{"formula": "Ag2ZnSnS4", "sg": "I-4", "xc": "DFT-HSE06", "minimum vertical separation between the two lowest conduction bands near the CBM (HSE06, up to 5 eV) [eV]": 1.96}